DFT results

When strontium magnesium bromide (SrMg5Br12) (C2/m) is calculated with r²SCAN+rVV10, the average electron effective mass is 0.32 m_0. When C11H16Cl3N3OV (P2_1) is calculated with r²SCAN+rVV10, the electric field gradient (EFG) Vzz at vanadium nuclei is -1.41 ×10²¹ V/m², the asymmetry parameter of the electric field gradient at V is 0.14, the magnitude of CQ(V) is 1.77 MHz, the highest V NQR frequency is 0.379 MHz, the electric field gradient (EFG) Vzz at oxygen nuclei is -3.63 ×10²¹ V/m² and the asymmetry parameter of the electric field gradient at O is 0.28. When CoPd2Se4 (Imma) is calculated with r2SCAN, the real relative permittivity (n² − k²) at 633 nm is 2.9 and the ε2 at 633 nm is 19. When Rb(O2)2 (Cmce) is calculated with r2SCAN, the cell volume per atom is 18.9 A^3/atom. We ran r²SCAN + spin-orbit coupling on cesium lead oxide (Cs2PbO3) (Cmcm) and found that its r2SCAN gap with SOC is 2.07 eV. When Bi2Se2IBr (P3m1) is calculated with r²SCAN+rVV10 shifted to the HSE06 gap, the RI (long-wavelength limit) is 3.02, the ion-clamped dielectric constant is 9.13, the index of refraction n for 589 nm light is 3.51, the long-wavelength Δn is 0.201, the optical birefringence at 589 nm is 0.386 and the direct optical absorption onset E_onset at 1 μm⁻¹ is 1.84 eV. When barium calcium cobalt oxide (Ba3CaCo2O8) (P-3m1) is calculated with r²SCAN+U, the effective mass of holes in the a–b plane is 4.6 m_0 and the effective hole mass along the crystallographic c axis is 7.1 m_0. When sodium cobalt chloride (Na6CoCl8) (R-3m) is calculated with r²SCAN+U, the hull distance is 2 meV per atom and the calculated density is 2.32 g cm⁻³. We ran r²SCAN+rVV10 on BaAs2Se4 (Cc) and found that its 46 component of the elastic stiffness tensor in Voigt notation is 4.3 GPa. We ran r2SCAN on RaBOF3 (P2_1/c) and found that its first-neighbor distance r(B–O) is 1.42 Å, its first-neighbor distance r(B–F) is 1.45 Å and its first-neighbor distance r(Ra–F) is 2.73 Å. When francium nickel oxide (Fr2NiO2) (I4/mmm) is calculated with r²SCAN+U+rVV10, the Néel transition temperature is 6.1 K, the mean-field transition temperature TMF is 14 K, the Curie–Weiss temperature is -21 K, the magnon band width is 4.6 meV and the spin-wave velocity vsw (maximum) is 3.1 km s⁻¹. When neodymium platinum boride (NdPt3B) (P4mm) is calculated with r2SCAN, the density of states at the Fermi level with spin-orbit coupling is 0.12 per eV per atom.